Calculated properties

Task: estimate the r²SCAN result for the (11-2) surface of Ca3MoO6 [P21/c].
Answer: ionization energy 5.68 eV

Q: What does r²SCAN give for TiFe [Pm-3m]?
A: The density is 6.79 g/cm³, the energy above competing phases is -49 meV/atom, the cohesive energy is 4.90 eV/atom and the states at Fermi level is 0.19 per eV per atom.
As measured, it has a density of 6.5 g/cm³ (CsCl type).

Q: What does HSE06 give for AgCuAl2S4 [I-4]?
A: The calculated least direct gap is 3.04 eV, the calculated band gap with spin-orbit coupling is 3.03 eV, the density is 3.67 g/cm³ and the energy above competing phases is 13 meV/atom.

Task: estimate the HSE06 result for Cu2Al2SeS3 [C2].
Answer: calculated least direct gap 2.86 eV

Q: What does r2SCAN+rVV10 give for a La4SnTe3(100) slab [I4/mmm]?
A: The surface energy is 0.64 J/m2.

Q: What does RPBE give for a SrGaSn(10-14) slab [P6_3/mmc] (remark: relaxed again to a volume 8% larger than its try's)?
A: The adsorption energy of H by RPBE is -0.28 eV, the adsorption energy of OH by RPBE is -1.05 eV and the adsorption energy of H less that of OH by RPBE is 0.77 eV.

Q: What does RPBE give for the (11-20) surface of Co4GaGe3 [R3]?
A: The adsorption energy of O by RPBE is 0.301 eV.

Task: estimate the HSE06 result for RaSn3O4 [P-62c].
Answer: calculated least direct gap 2.58 eV and calculated band gap with spin-orbit coupling 2.56 eV

Task: estimate the r2SCAN0 result for YZn8Ti7F48 [R-3].
Answer: energy of formation -3.36 eV/atom

Task: estimate the r²SCAN result for DyPdGe [Imm2].
Answer: mean energy of a set of vacancies 1.74 eV

Task: estimate the r²SCAN result for a vanadium monoarsenide(021) slab [Cmcm].
Answer: work function 4.84 eV

Task: estimate the r2SCAN+rVV10 result for ReTe2 [P-1].
Answer: shear modulus 26 GPa and Young's modulus 65 GPa

Q: What does r²SCAN give for Mg2NiNb2O8 [C2/c]?
A: The shear modulus is 72 GPa and the Young's modulus is 188 GPa.

Q: What does r2SCAN+rVV10 give for Mg3Pd4In2 [P-3m1]?
A: The shear modulus is 30 GPa and the Young's modulus is 81 GPa.

Task: estimate the HSE06 result for spinel Tm2MgS4 (remark: 4f levels left out).
Answer: calculated least direct gap 2.85 eV and calculated band gap with spin-orbit coupling 2.80 eV

Task: estimate the r²SCAN result for ScZr3Sb2 [I4mm].
Answer: density 6.82 g/cm³, energy above competing phases 3 meV/atom, cohesive energy 5.16 eV/atom and states at Fermi level 0.92 per eV per atom